First-principles data

We ran DFT-r2SCAN on PbS2 (Pa-3) and found that its formation energy is -0.4 eV per atom.